Relaxed structures from a DFT study of Al on Zr's site near the interface of amorphous ZrO2 on amorphous Al2O3

They can include metastable forms and reference structures, such as a clean host or a free molecule. Learned potentials proposed many of the starting structures, and made any amorphous part.

A periodic cell (Al105O316Zr79, charge +1), relaxed in HSE06:
500
Lattice="11 11 0 -11 11 0 0 0 23.5601" pbc="T T T"
Al -3.287 16.675 0.003
O 0.688 4.5 0.14
Al 3.259 7.13 0.058
O 0.681 15.503 0.133
Al 3.261 18.135 0.072
Zr 0.012 6.54 0.167
Zr 0.011 17.547 0.158
Zr 1.087 9.449 0.373
Zr 4.602 13.268 0.427
Zr 1.083 20.459 0.403
O -1.406 3.073 0.507
O 3.712 5.413 0.538
O -3.907 7.229 0.543
O 7.091 7.228 0.545
Zr -6.401 13.262 0.452
O -1.417 14.082 0.519
O 3.719 16.414 0.541
O -8.718 11.146 0.597
O 2.273 11.145 0.572
Zr -2.912 12.808 0.832
Zr 8.1 12.8 0.816
Zr -6.57 9.984 1.016
Zr 4.453 9.987 0.993
O -0.92 8.256 1.086
Zr -2.962 8.876 1.079
Zr 8.038 8.878 1.052
O -0.922 19.264 1.068
O 1.667 7.544 1.213
O 1.647 18.55 1.237
O -6.65 7.776 1.409
O 4.354 7.775 1.391
O -2.487 10.943 1.433
O 8.53 10.941 1.429
O -3.583 4.966 1.618
O -3.594 15.968 1.637
O 0.828 1.932 1.68
O -4.735 9.772 1.724
O 6.281 9.782 1.708
O 0.819 12.928 1.679
Zr -5.678 5.795 1.89
Zr 5.301 5.796 1.901
O -6.669 12.1 2.023
O 4.357 12.096 1.985
O -6.024 14.703 2.011
O 4.982 14.686 2.003
O -0.777 5.838 2.111
O -0.771 16.847 2.113
Zr -0.049 3.796 2.155
Zr -0.05 14.805 2.151
O 0.796 9.738 2.386
O 0.758 20.763 2.398
O -4.043 12.682 2.64
O 6.97 12.661 2.635
O -7.681 9.884 2.688
O 3.344 9.896 2.654
Zr -8.937 11.598 2.78
Zr 2.045 11.566 2.753
O 1.583 15.316 3.011
O 1.553 4.301 3.075
Zr -0.354 7.979 3.094
O -2.551 8.939 3.143
O 8.451 8.925 3.116
Zr -0.36 18.983 3.068
Zr 2.95 7.96 3.177
Zr 2.961 18.938 3.219
Zr -3.69 10.772 3.332
Zr 7.357 10.764 3.33
O 3.907 17.146 3.349
Zr -2.771 5.319 3.432
O 3.887 6.178 3.356
O -4.374 6.665 3.408
O 6.602 6.658 3.433
Zr -2.78 16.304 3.451
O -1.566 3.553 3.56
Zr 5.12 13.428 3.599
Zr -5.907 13.473 3.639
O -1.573 14.544 3.561
O 1.3 6.979 3.816
O 1.277 18.002 3.849
O 3.243 12.586 4.097
O -7.793 12.688 4.113
O 8.921 11.604 4.337
O 6.917 14.94 4.284
O -1.63 6.912 4.4
O -2.132 11.566 4.391
O 0.932 11.652 4.45
O -4.067 14.954 4.353
O -1.646 17.918 4.392
O 6.121 9.638 4.522
O -10.055 11.705 4.477
Zr 2.571 16.029 4.54
Zr 2.519 5.099 4.571
O -4.839 9.636 4.563
O -6.676 15.048 4.68
O 4.34 14.954 4.691
Zr 7.441 7.949 4.901
Zr -3.563 7.956 4.922
O -0.018 8.906 4.934
O -0.048 19.909 4.94
Zr -2.714 13.45 5.023
Zr 8.298 13.467 5.015
O -7.544 8.402 5.092
O 3.441 8.485 5.053
O 6.345 12.546 5.197
O -4.695 12.592 5.178
Zr 10.392 10.755 5.545
O 1.732 14.421 5.546
O 1.78 3.478 5.649
Zr -0.613 10.753 5.581
O -3.53 5.99 5.793
O 8.612 9.397 5.786
O -3.535 16.992 5.812
O -2.31 9.278 5.89
Zr 2.239 12.406 5.921
Zr -8.745 12.43 5.984
Zr 5.724 15.814 6.027
Zr -5.372 15.934 6.047
O -6.938 11.35 6.15
Zr -0.178 18.156 6.121
O -0.949 1.916 6.245
O 1.506 6.041 6.222
Zr -0.241 7.198 6.182
Zr 4.716 9.438 6.171
O -0.895 12.918 6.197
O 1.56 16.953 6.163
O -0.849 5.168 6.326
Zr -6.325 9.393 6.275
O 4.054 11.407 6.314
O -0.834 16.197 6.31
O 4.077 6.077 6.534
O 4.154 16.995 6.467
O -4.558 8.345 6.708
O 6.442 8.334 6.673
O -3.158 3.377 6.754
O -9.759 10.858 6.786
O 1.195 10.881 6.828
O -2.954 14.297 6.863
O -6.209 14.303 7.136
Zr 0.72 4.166 7.214
O 4.824 14.271 7.192
Zr 0.759 15.173 7.159
Zr -5.429 12.375 7.251
Zr 5.718 12.41 7.281
O -3.363 11.8 7.382
O 7.769 11.772 7.499
O 1.053 19.078 7.485
Zr -2.544 5.192 7.572
O 0.987 8.196 7.551
Zr -3.279 9.738 7.612
Zr 7.781 9.692 7.594
O 9.9 10.489 7.614
O -1.198 10.64 7.64
Zr -2.528 16.23 7.572
Zr 2.857 17.928 7.724
O -1.613 18.27 7.732
Zr 2.718 7.003 7.802
O -1.583 7.186 7.78
O 1.717 13.423 7.794
O 1.499 2.362 7.867
O 5.788 10.404 7.942
O -4.595 5.203 8.006
O -7.296 8.733 8.008
O 3.75 8.777 8.001
O -5.282 10.414 7.997
Zr -1.705 12.818 8.033
O -4.588 16.134 7.991
Zr -1.501 1.65 8.145
O -0.977 3.711 8.488
O -0.869 14.775 8.463
O 1.653 16.384 8.545
Zr 0.721 20.85 8.454
O 1.575 5.408 8.591
Zr 0.553 10.01 8.571
O -7.28 11.977 8.6
O 3.964 12.035 8.972
O 6.23 13.337 9.048
O -4.988 13.246 9.079
Zr -5.935 15.051 9.077
Zr 5.127 15.089 9.091
O 0.109 12.247 9.256
O -0.088 0.831 9.522
O 4.164 5.949 9.533
O -2.657 9.183 9.451
O 8.341 9.281 9.503
Zr 4.302 10.116 9.55
O 4.165 16.998 9.487
O -2.431 5.537 9.619
Zr 2.281 12.84 9.631
O -2.38 16.549 9.598
Zr -8.795 12.739 9.746
O -8.928 10.38 9.842
Zr -6.691 10.404 9.803
O 2.116 10.451 9.805
O 3.227 3.567 9.926
Zr -1.538 7.398 9.928
O -2.454 13.459 9.942
Zr -1.549 18.425 9.929
O 3.306 14.595 9.963
O 0.069 8.627 10.115
O -0.544 11.271 10.075
O 8.703 13.212 10.1
O 0.025 19.697 10.063
O 2.359 7.373 10.189
O 5.761 8.587 10.197
O 2.324 18.392 10.244
O -5.225 8.669 10.288
Zr 2.195 5.283 10.516
Zr 2.213 16.34 10.494
Zr -1.316 4.106 10.629
Zr -1.256 15.045 10.6
O 0.833 3.73 10.662
O -4.914 11.132 10.654
O 5.875 11.119 10.713
O 0.885 14.781 10.651
Zr 6.824 12.897 10.901
Zr -4.167 12.975 10.896
Zr -6.511 7.327 11.034
O 5.899 14.844 11.007
O -5.085 14.899 10.975
O -0.375 6.024 11.118
Zr 4.487 7.258 11.054
O -7.346 12.014 11.138
O -0.366 17.065 11.09
Zr -3.672 9.61 11.19
Zr 7.227 9.599 11.19
O 3.63 9.127 11.414
Zr -0.744 0.789 11.464
Zr 1.552 8.951 11.533
O -7.376 9.126 11.481
Zr 1.557 19.929 11.543
O -2.52 7.859 11.617
O 1.956 12.552 11.649
O -2.56 18.879 11.605
O 1.286 1.419 11.736
O 8.203 11.421 11.894
O -2.689 11.493 11.899
Al -0.881 11.629 11.88
O -0.607 13.374 12.028
O 6.222 6.518 12.149
O -0.82 2.679 12.192
O -2.689 4.428 12.171
O 3.285 5.963 12.204
O -4.8 6.536 12.152
O -2.618 15.348 12.16
Al -4.35 15.798 12.248
O 3.311 16.95 12.197
Al -4.42 4.807 12.268
Al 0.996 14.077 12.297
O -0.047 21.104 12.321
Al 0.904 3.124 12.365
O 0.017 10.18 12.386
Al -8.164 12.11 12.73
Al -0.195 6.255 12.886
O -4.413 13.141 12.939
O 6.603 13.15 12.938
Al -0.2 17.231 12.86
O 1.158 7.449 12.975
O 1.162 18.401 12.99
Al -3.437 7.344 13.116
Al -3.435 18.343 13.118
O 0.714 4.745 13.21
O -3.976 9.127 13.164
O 6.961 9.109 13.16
Al 2.652 12.187 13.206
O 0.611 15.673 13.197
O -8.882 10.451 13.399
O 2.297 2.846 13.461
O 2.124 10.453 13.538
Al -2.851 12.354 13.602
Al 8.173 12.361 13.605
O 2.211 13.889 13.642
O -1.86 6.309 13.694
O -6.714 11.615 13.738
O 4.286 11.668 13.667
O -1.873 17.306 13.666
Al 2.799 6.602 13.815
Al 2.791 17.599 13.805
O -1.183 11.686 13.929
O 9.842 11.738 13.873
O -4.353 4.636 14.04
O -4.305 15.644 14.02
O 3.596 8.196 14.143
Al -10.637 10.686 14.091
Al -2.564 4.566 14.153
O -7.427 8.191 14.152
Al 0.337 10.62 14.153
Al -2.523 15.566 14.153
Al -5.368 12.545 14.302
Al 5.653 12.567 14.302
Al -7.392 10.02 14.408
Al 3.655 10.01 14.449
O -2.242 13.835 14.44
O -2.285 2.845 14.494
O 4.435 5.87 14.638
O -3.974 11.473 14.723
O 7.024 11.471 14.711
O 4.405 16.869 14.667
Al 1.579 4.057 14.812
Al -4.128 9.7 14.843
Al 6.879 9.7 14.835
O -4.201 7.326 14.887
O 6.809 7.332 14.894
Al 1.499 15.086 14.866
O 0.869 1.207 15.098
Al -0.731 2.127 15.138
O 0.897 12.18 15.094
Al -0.737 13.108 15.145
O 1.989 5.818 15.232
Al -6.072 7.543 15.192
Al 4.947 7.53 15.185
O 1.954 16.821 15.231
Al -5.546 15.613 15.27
Al 5.422 15.613 15.297
O -5.795 9.488 15.428
O 5.211 9.508 15.424
O -0.164 20.647 15.415
O -0.115 3.83 15.502
O -0.175 9.616 15.48
O -5.741 13.814 15.505
O 5.229 13.797 15.528
O -0.157 14.817 15.552
O -2.768 9.178 15.845
O 8.245 9.188 15.823
O -7.892 10.816 15.924
O 3.19 10.921 15.931
O -2.559 5.205 15.972
O -2.547 16.208 15.973
O 2.445 3.185 16.141
Al -2.796 7.308 16.092
Al -2.784 18.322 16.094
Al -8.769 12.343 16.198
O 2.383 14.203 16.206
Al 2.207 12.371 16.276
O -1.027 7.068 16.407
O -1.015 18.085 16.391
O -1.341 12.204 16.54
O 9.641 12.217 16.518
Al -0.747 5.176 16.614
Al -1.684 10.402 16.593
Al 9.336 10.419 16.559
Al -0.757 16.192 16.639
Al 0.063 19.458 16.698
O -6.664 7.352 16.85
O 4.341 7.355 16.835
Al 0.038 8.427 16.76
Al 2.268 6.238 16.984
O -5.136 15.874 17.034
Al 2.259 17.245 16.987
O 5.849 15.858 17.055
Al -6.645 10.322 17.169
Al 4.365 10.361 17.219
Al -5.487 13.419 17.289
Al 5.51 13.434 17.324
O 1.632 18.914 17.338
O 1.632 7.907 17.353
Al -3.355 4.66 17.507
O 0.725 5.498 17.533
O -5.702 11.751 17.463
O -3.739 13.849 17.503
O 7.257 13.854 17.516
Al -3.354 15.654 17.502
O 5.331 11.762 17.56
O 0.719 16.503 17.551
O -3.653 7.15 17.67
O -3.647 18.163 17.665
O -2.986 10.979 17.826
O 8.025 10.973 17.81
Al -2.494 12.654 17.768
Al 8.501 12.653 17.757
O -0.647 20.692 17.829
Al 2.545 3.376 17.95
O -0.675 9.674 17.873
O -8.525 12.541 17.913
Al -5.388 7.635 18.005
Al 5.612 7.63 17.997
O 2.466 12.556 17.973
Al 2.524 14.405 17.996
O -1.413 4.373 18.116
O 3.195 5.168 18.058
O -1.423 15.378 18.13
O 3.184 16.188 18.081
O -5.465 9.357 18.187
O 5.53 9.353 18.19
O -8.031 10.07 18.371
O 2.949 10.085 18.366
Al 4.906 4.974 18.616
O -6.586 14.165 18.562
O 4.391 14.177 18.588
Al 4.895 15.987 18.635
Al 2.132 8.659 18.883
Al -4.131 10.248 18.907
Al 6.87 10.26 18.891
Al 2.131 19.658 18.876
O 1.166 3.533 19.125
Al 0.153 5.028 19.21
O -3.395 5.111 19.246
O 1.147 14.547 19.161
Al 0.129 16.047 19.233
O -3.41 16.112 19.24
O -1.903 2.061 19.331
O 5.305 6.578 19.345
O -1.909 13.063 19.344
O -5.691 6.587 19.359
Al -8.33 11.504 19.424
Al -0.315 21.377 19.434
Al -3.015 6.957 19.465
Al -0.324 10.369 19.469
Al 2.66 11.504 19.463
Al -3.013 17.959 19.454
O -1.288 6.873 19.676
O -3.377 8.845 19.704
O 7.631 8.853 19.688
O -10.154 11.635 19.734
O -1.283 17.855 19.667
Al -2.199 3.84 19.781
O 0.836 11.631 19.762
Al -2.215 14.843 19.791
O 0.676 19.983 19.845
O 0.686 8.983 19.866
O 1.115 6.237 20.15
O 3.05 7.912 20.152
O 1.108 17.24 20.17
O 3.038 18.916 20.162
O -4.333 11.424 20.29
O 6.682 11.421 20.291
Al 0.99 2.304 20.39
O -8.258 12.995 20.449
Al 0.976 13.306 20.41
O -5.679 15.435 20.45
O 2.728 12.997 20.49
O 5.323 15.441 20.455
Al -0.002 7.54 20.611
O -1.579 10.792 20.603
O 9.438 10.793 20.583
Al -7.04 14.215 20.574
Al 3.954 14.219 20.585
Al -0.008 18.55 20.605
O -0.748 4.231 20.735
O -7.275 10.629 20.745
O 3.734 10.624 20.736
Al -2.777 12.284 20.737
Al 8.238 12.281 20.728
O -0.772 15.241 20.751
Al 2.68 6.3 20.994
Al 2.675 17.309 21.006
O -3.191 14.05 21.077
O 7.826 14.05 21.074
Al -5.308 6.084 21.188
Al 5.697 6.079 21.175
O -3.764 6.961 21.182
O -3.766 17.967 21.164
O 2.958 4.516 21.339
O 2.96 15.527 21.348
Al -3.79 8.698 21.414
Al 7.216 8.704 21.393
Al -7.065 8.881 21.384
Al 3.945 8.872 21.377
Al 5.244 11.292 21.44
Al -5.767 11.293 21.455
O -5.963 13.231 21.605
O 5.046 13.233 21.593
O -5.372 9.373 21.722
O 5.633 9.37 21.716
Al 6.356 14.467 21.847
O 4.296 6.949 21.928
O -6.707 6.957 21.939
Al -4.656 14.466 21.858
O 0.426 2.396 22.097
O 0.403 13.396 22.108
O 0.03 8.046 22.32
Al 9.489 10.624 22.331
O 0.024 19.05 22.312
Al -1.536 10.632 22.354
Al -0.682 3.841 22.547
O -2.6 12.013 22.513
O 8.424 12.006 22.503
O -4.644 5.071 22.605
O 1.916 6.333 22.637
O -2.644 9.285 22.623
O 8.364 9.288 22.601
Al -0.698 14.847 22.556
O -4.64 16.075 22.599
O 1.918 17.342 22.654
O -1.618 5.483 22.956
O -7.922 8.935 23.042
O 3.08 8.932 23.022
O -1.628 16.488 22.969
Al 2.456 4.543 23.107
O -0.003 10.937 23.112
Al 2.454 15.549 23.117
O 0.014 21.942 23.102
O -5.965 11.372 23.235
O 5.043 11.376 23.212
O 2.723 13.778 23.449
Al 1.233 1.531 23.509
O 2.729 2.774 23.45
Al -3.28 5.681 23.547
Al 1.225 12.536 23.509
O -4.462 13.707 23.526
O 6.55 13.7 23.513

A periodic cell (Al105O316Zr79, net moment 1 μB), relaxed in HSE06:
500
Lattice="11 11 0 -11 11 0 0 0 23.5601" pbc="T T T"
O 0.695 4.495 0.143
Al 3.267 7.13 0.08
Al 3.28 18.12 0.08
Zr 0.015 6.543 0.162
O 0.701 15.499 0.168
Zr 0.018 17.54 0.18
Zr 1.102 9.458 0.397
Zr -6.393 13.232 0.444
Zr 4.619 13.25 0.432
Zr 1.087 20.445 0.409
O -1.402 3.059 0.513
O -3.863 7.247 0.491
O 7.101 7.237 0.539
O -1.401 14.078 0.54
O 3.731 16.394 0.547
O 3.717 5.41 0.557
O -8.717 11.131 0.598
O 2.283 11.146 0.587
Zr -2.897 12.803 0.82
Zr 8.11 12.769 0.812
Zr -6.549 9.964 1.04
Zr 4.477 9.981 1.025
O -0.901 8.268 1.073
Zr -2.948 8.885 1.057
Zr 8.042 8.894 1.069
O -0.91 19.257 1.079
O 1.659 7.547 1.244
O 1.668 18.536 1.258
O -6.637 7.743 1.428
O 4.367 7.763 1.416
O 8.566 10.921 1.422
O -2.459 10.951 1.44
O -3.59 4.975 1.607
O -3.593 15.972 1.628
O 0.843 1.927 1.683
O -4.709 9.777 1.716
O 6.301 9.791 1.747
O 0.852 12.943 1.695
Zr -5.683 5.748 1.913
Zr 5.31 5.786 1.907
O -6.673 12.064 2.013
O 4.334 12.075 1.992
O 4.984 14.648 2.016
O -6.019 14.676 2.01
O -0.78 5.838 2.107
O -0.766 16.842 2.13
Zr -0.031 3.793 2.152
Zr -0.015 14.808 2.199
O 0.781 9.772 2.401
O 0.753 20.768 2.404
O -4.063 12.649 2.603
O 6.949 12.599 2.589
O -7.683 9.844 2.703
O 3.332 9.876 2.665
Zr -8.924 11.578 2.77
Zr 2.069 11.575 2.78
O 1.564 4.309 3.084
Zr -0.337 8.003 3.079
O -2.525 8.942 3.114
O 8.473 8.911 3.13
Zr -0.382 19.009 3.096
Zr 2.975 7.95 3.228
O 1.567 15.281 3.167
Zr 2.947 18.891 3.221
Zr -3.625 10.784 3.342
Zr -2.739 5.325 3.416
O 3.908 6.161 3.376
O -4.37 6.678 3.372
O 6.624 6.665 3.435
Zr 7.396 10.759 3.421
Zr -2.769 16.302 3.438
O 3.897 17.098 3.374
O -1.541 3.572 3.556
Zr -5.867 13.443 3.623
Zr 5.166 13.356 3.605
O -1.543 14.566 3.597
O 1.299 7.005 3.866
O 1.241 18.047 3.896
O -7.759 12.653 4.103
O 9.031 11.669 4.228
O 3.299 12.529 4.15
O 6.933 14.906 4.215
O -2.06 11.64 4.332
O -4.06 14.939 4.319
O -1.607 6.941 4.377
O -1.641 17.904 4.427
O -4.877 9.629 4.498
O 6.085 9.578 4.495
O -10.027 11.7 4.478
O 0.964 11.695 4.479
Zr 2.564 5.059 4.588
O 4.409 14.887 4.71
O -6.653 14.999 4.678
Zr 2.665 15.966 4.656
Zr -3.535 7.946 4.869
Zr 7.451 7.944 4.91
O -0.032 8.924 4.947
Zr 8.332 13.465 5.009
O -0.107 19.917 4.988
O -7.537 8.342 5.112
O 3.456 8.493 5.089
O 6.459 12.44 5.144
Zr -2.669 13.478 5.077
O -4.622 12.554 5.192
Zr 10.392 10.789 5.544
Zr -0.601 10.787 5.564
O 1.792 3.441 5.654
O -3.469 5.968 5.682
O 8.506 9.593 5.704
O 1.856 14.366 5.725
O -2.391 9.426 5.763
O -3.539 16.986 5.815
Zr -8.712 12.418 5.956
Zr 2.306 12.36 5.996
Zr 5.846 15.735 5.979
Zr -0.15 7.192 6.139
Zr -6.254 9.403 6.144
Zr -5.337 15.871 6.053
Zr -0.121 18.122 6.125
O 1.558 5.994 6.218
Zr 4.762 9.455 6.187
O -6.912 11.357 6.174
O 1.598 16.909 6.186
O -0.994 1.911 6.264
O -0.809 5.179 6.28
O -0.927 12.888 6.299
O 4.118 11.423 6.4
O -0.782 16.151 6.401
O 4.106 6.029 6.503
O 4.159 16.882 6.469
O -4.529 8.305 6.639
O -3.286 3.463 6.675
O 6.485 8.337 6.684
O 1.238 10.835 6.808
O -9.729 10.873 6.799
O -3.038 14.366 6.833
O -6.228 14.267 7.136
Zr 0.722 4.155 7.21
O 4.923 14.274 7.218
Zr -5.363 12.38 7.268
Zr 0.785 15.104 7.281
Zr -2.486 5.212 7.534
O 1.042 8.151 7.537
O -3.301 11.788 7.546
Zr 5.776 12.432 7.488
Zr -2.548 16.233 7.548
O 1.121 19.07 7.465
Zr -3.227 9.702 7.57
Zr 7.814 9.707 7.601
O 9.937 10.445 7.61
O -1.138 10.521 7.601
O -1.579 7.232 7.702
O 7.806 11.812 7.657
Zr 2.898 17.889 7.689
O -1.599 18.326 7.664
Zr 2.775 6.962 7.804
O 1.519 2.345 7.893
O -4.536 5.326 7.947
O -5.231 10.359 7.89
O -7.233 8.733 7.988
O 3.772 8.754 7.995
O 5.835 10.379 7.971
O 1.619 13.259 7.982
O -4.624 16.141 8.01
Zr -1.397 1.59 8.249
Zr -1.585 12.687 8.227
O -1.007 3.719 8.398
Zr 0.619 9.99 8.544
O -0.827 14.669 8.54
Zr 0.77 20.839 8.466
O 1.578 5.383 8.577
O 1.618 16.439 8.576
O -7.181 11.914 8.703
Zr 5.176 15.263 9.031
O 4.116 12.074 9.054
O -5.029 13.259 9.064
Zr -5.973 15.063 9.085
O 6.258 13.464 9.228
O -2.631 9.198 9.431
O 0.067 0.723 9.522
O 4.1 5.953 9.497
O 8.38 9.263 9.496
Zr -6.636 10.104 9.545
O -2.365 16.593 9.541
O 4.162 17.089 9.458
O -2.384 5.549 9.578
Zr 4.312 10.073 9.564
O -0.345 11.757 9.682
Zr -8.766 12.694 9.694
O 2.154 10.552 9.779
O 3.305 14.668 9.766
Zr -1.51 7.409 9.905
O -8.79 10.374 9.854
Zr 2.294 12.844 9.861
O -2.57 13.539 9.901
Zr -1.525 18.446 9.917
O 3.18 3.543 9.97
O -1.983 2.141 10.129
O 0.064 8.714 10.079
O 0.081 19.698 10.06
O 2.305 7.388 10.184
O 5.768 8.526 10.178
O -5.176 8.572 10.21
O 2.337 18.393 10.338
Zr 2.099 5.338 10.537
Zr 2.235 16.319 10.516
O 0.758 3.756 10.64
Zr -1.379 4.031 10.622
O -5.035 11.061 10.636
Zr -1.323 15.083 10.618
O 0.925 14.732 10.71
O 5.817 10.952 10.783
Zr -4.241 12.922 10.863
Zr 4.485 7.261 11.04
O -5.099 14.915 10.951
O -0.321 6.077 11.085
Zr -6.478 7.316 11.101
Zr 5.571 12.909 11.066
O 5.643 15.072 11.064
O -0.374 17.065 11.1
Zr -3.63 9.643 11.164
Zr 7.294 9.62 11.2
O 3.61 9.112 11.392
O -7.117 12.595 11.383
Zr -0.764 0.844 11.478
O -7.287 9.149 11.456
Al -0.615 11.752 11.494
O 3.677 12.694 11.535
O -2.503 7.861 11.581
Zr 1.524 8.973 11.585
O -2.557 18.848 11.588
Zr 1.606 19.938 11.574
O 1.391 1.468 11.702
O -2.613 11.491 11.726
O 1.265 12.384 11.747
O 8.285 11.305 11.92
O -0.901 13.503 11.998
O -2.712 4.454 12.151
O 3.258 5.96 12.196
O 6.177 6.524 12.165
O -4.78 6.591 12.198
O -2.655 15.492 12.162
Al -4.395 15.805 12.248
O 3.305 16.913 12.223
O -0.771 2.7 12.288
Al 0.927 3.168 12.342
Al -4.431 4.853 12.272
O -0.059 10.198 12.266
O 0.022 21.12 12.303
Al 0.769 14.081 12.376
Al -0.2 6.277 12.858
Al -8.179 12.242 12.876
Al 2.694 12.22 12.947
O 6.471 13.071 12.884
O -4.341 13.173 12.886
Al -0.233 17.264 12.877
O 1.139 7.484 12.986
O 1.166 18.403 13.015
Al -3.391 7.374 13.113
O -3.922 9.153 13.138
Al -3.456 18.338 13.11
O 0.753 4.796 13.178
O 6.957 9.087 13.156
O 0.464 15.672 13.257
O 2.106 10.445 13.413
O -8.831 10.51 13.403
O 2.267 2.895 13.521
Al 8.122 12.323 13.492
Al -2.717 12.402 13.459
O 2.127 13.888 13.547
O -1.852 6.315 13.675
O -6.67 11.66 13.747
O -1.896 17.371 13.71
Al 2.792 6.594 13.815
O 9.84 11.732 13.85
Al 2.805 17.596 13.825
O 4.212 11.658 13.857
O -4.358 4.634 14.029
O -1.172 11.713 13.977
O -4.324 15.648 14.023
Al -2.572 4.551 14.133
O -7.406 8.209 14.126
O 3.569 8.193 14.144
Al -10.634 10.688 14.071
Al 0.311 10.68 14.061
Al -2.534 15.596 14.134
Al -5.279 12.581 14.27
O -2.351 2.811 14.432
Al 3.579 10.014 14.448
Al -7.348 10.051 14.404
Al 5.627 12.531 14.371
O -2.21 13.88 14.42
O -3.893 11.512 14.638
O 4.412 5.873 14.651
O 7.029 11.454 14.685
O 4.419 16.899 14.673
Al 1.547 4.079 14.826
Al 6.864 9.684 14.829
Al -4.084 9.759 14.804
O -4.172 7.34 14.875
O 6.784 7.328 14.906
Al 1.497 15.041 14.86
O 0.864 1.207 15.085
Al -0.776 2.117 15.071
O 0.884 12.18 15.108
O 1.968 5.828 15.24
Al 4.927 7.546 15.19
Al -6.038 7.574 15.174
Al -0.739 13.105 15.176
O 1.96 16.788 15.225
Al -5.553 15.627 15.276
Al 5.428 15.63 15.295
O -0.163 3.838 15.45
O -5.755 9.524 15.386
O 5.195 9.495 15.433
O -0.161 9.626 15.404
O -0.155 20.643 15.397
O -5.723 13.822 15.492
O 5.25 13.83 15.531
O -0.128 14.793 15.622
O -2.756 9.204 15.83
O 8.243 9.178 15.815
O -7.875 10.831 15.924
O -2.56 5.193 15.958
O 3.058 10.759 15.978
O -2.55 16.213 15.98
Al -2.788 7.343 16.088
Al -2.78 18.307 16.075
O 2.405 3.191 16.159
Al -8.791 12.342 16.21
Al 2.213 12.313 16.244
O 2.428 14.164 16.169
O -1.022 7.081 16.387
O -1.008 18.083 16.398
Al -1.654 10.434 16.544
Al 9.333 10.419 16.532
O 9.623 12.22 16.485
Al -0.764 5.178 16.597
O -1.334 12.228 16.578
Al -0.755 16.182 16.647
Al 0.058 8.452 16.695
Al 0.067 19.458 16.686
O -6.629 7.403 16.831
O 4.34 7.362 16.849
Al 2.247 6.237 16.989
O -5.146 15.875 17.044
Al 2.236 17.224 16.977
O 5.86 15.881 17.052
Al -6.633 10.334 17.176
Al 4.35 10.303 17.186
Al -5.488 13.434 17.281
Al 5.497 13.424 17.307
O 1.641 18.908 17.325
O 1.624 7.904 17.351
O 5.275 11.753 17.426
Al -3.354 4.647 17.495
O 0.707 5.485 17.527
O -5.702 11.768 17.464
O 7.243 13.844 17.525
O -3.744 13.858 17.516
Al -3.358 15.664 17.511
O 0.712 16.509 17.568
O -3.635 7.167 17.668
Al 8.499 12.647 17.74
O -3.635 18.15 17.669
O -0.643 9.698 17.823
O -2.977 10.976 17.82
O 8.024 10.966 17.806
Al -2.506 12.655 17.779
O -0.641 20.704 17.81
O -8.537 12.538 17.923
Al 2.53 3.378 17.96
Al -5.37 7.646 18
Al 5.625 7.626 17.997
O 2.465 12.53 17.953
Al 2.531 14.372 17.965
O 3.191 16.176 18.046
O -1.425 4.356 18.1
O 3.18 5.174 18.067
O -1.424 15.387 18.149
O -5.448 9.37 18.194
O 5.552 9.352 18.194
O -8.026 10.067 18.372
O 2.979 10.058 18.41
Al 4.891 4.979 18.618
O -6.599 14.17 18.562
O 4.395 14.167 18.578
Al 4.896 15.985 18.618
Al 2.126 8.647 18.886
Al -4.101 10.238 18.912
Al 6.903 10.224 18.901
Al 2.139 19.648 18.868
O 1.155 3.535 19.134
Al 0.133 5.034 19.211
O -3.396 5.104 19.236
O 1.161 14.538 19.151
Al 0.137 16.035 19.241
O -1.899 2.044 19.318
O -5.692 6.587 19.347
O -1.91 13.069 19.35
O -3.412 16.109 19.255
O 5.303 6.579 19.351
Al -0.32 10.373 19.433
Al -8.333 11.498 19.431
Al -0.314 21.369 19.423
Al -3.001 6.943 19.452
Al 2.666 11.494 19.458
Al -3.003 17.945 19.463
O -1.271 6.826 19.66
O -3.344 8.836 19.704
O 7.653 8.83 19.705
O -10.156 11.626 19.743
O -1.278 17.844 19.695
Al -2.206 3.823 19.768
O 0.664 8.972 19.847
O 0.843 11.625 19.766
Al -2.211 14.844 19.8
O 0.675 19.97 19.832
O 1.116 6.222 20.161
O 3.03 7.91 20.178
O 1.115 17.228 20.183
O 3.035 18.912 20.169
O -4.322 11.416 20.295
O 6.681 11.406 20.278
Al 0.983 2.301 20.391
Al 0.986 13.302 20.408
O 5.321 15.436 20.443
O -8.264 12.992 20.454
O 2.738 12.991 20.478
O -5.685 15.43 20.454
Al -0.003 7.529 20.601
O -1.569 10.795 20.58
O 9.44 10.777 20.577
Al -7.044 14.21 20.578
Al 3.959 14.213 20.576
Al 0.005 18.543 20.616
O -0.76 4.21 20.735
Al -2.771 12.285 20.736
Al 8.239 12.267 20.714
O -7.277 10.621 20.751
O 3.731 10.624 20.767
O -0.761 15.223 20.765
Al 2.677 6.297 21.011
Al 2.682 17.301 21.015
O -3.193 14.048 21.082
O 7.814 14.029 21.053
Al -5.3 6.075 21.171
Al 5.694 6.074 21.178
O -3.754 6.95 21.166
O -3.761 17.95 21.178
O 2.959 4.513 21.355
Al -3.775 8.685 21.41
Al 7.224 8.684 21.411
Al -7.059 8.872 21.388
Al 3.943 8.871 21.391
Al 5.251 11.28 21.447
O 2.965 15.517 21.352
Al -5.761 11.277 21.45
O -5.965 13.221 21.606
O 5.047 13.224 21.596
O -5.361 9.358 21.703
O 5.641 9.358 21.715
Al 6.359 14.455 21.845
O -6.698 6.943 21.937
O 4.299 6.943 21.941
Al -4.659 14.461 21.858
O 0.43 2.39 22.102
O 0.428 13.398 22.119
O 0.026 8.029 22.307
Al -1.505 10.63 22.326
Al 9.497 10.614 22.327
O 0.049 19.046 22.325
O -2.565 12.014 22.508
O 8.428 11.994 22.491
Al -0.682 3.833 22.551
O -4.635 5.063 22.59
O -2.628 9.298 22.603
O 8.376 9.277 22.607
Al -0.68 14.839 22.576
O -4.644 16.068 22.605
O 1.925 6.334 22.66
O 1.93 17.332 22.667
O -1.609 5.471 22.955
O 3.093 8.926 23.049
O -1.614 16.484 22.98
Al 2.464 4.537 23.122
O -7.903 8.919 23.055
O 0.018 10.931 23.105
Al 2.466 15.537 23.119
O 0.025 21.931 23.097
O -5.961 11.345 23.231
O 5.07 11.359 23.226
Al 1.237 1.52 23.51
O 2.739 2.764 23.456
Al -3.275 5.678 23.535
Al 1.247 12.538 23.522
O -4.459 13.692 23.519
O 6.561 13.692 23.51
O 2.743 13.771 23.453
Al -3.285 16.686 23.552
